Computed values

Crystal; Symmetry; Case; Theory; Remark; Electronic DOS in a window of about ±0.4 eV centered on the Fermi energy [states/eV per atom]
AuSn2In2; C222, #21; arsenic substituting for indium (As_{In}) (site 2 of 2), x_As = 25%; DFT-PBEsol; -; 0.408
SrInAl2Sb; P3m1, #156; tin substituting for indium (Sn_{In}), x_Sn = 25%; DFT-PBE; -; 0.318
SnGe3; R3m, #160; neutral germanium self-interstitial (Ge_{i}), supercell size: 28 atoms; DFT-PBEsol; doubtful; 0.259
B2 AlNi; Pm-3m, #221; germanium substituting for aluminum (Ge_{Al}), substituted fraction x = 1/16; DFT (LDA); -; 0.427
YP; I4/mmm, #139; -; DFT (LDA); -; 0.134
WMoO2S2; P-6m2, #187; -; optB86b-vdW; -; 0.155
ZrTiHf2C2N2; P4/mmm; neutral Hf vacancy, 32-atom cell; DFT-PBEsol; -; 0.263
LaPt5; P6/mmm, #191; -; DFT-PBE; -; 0.652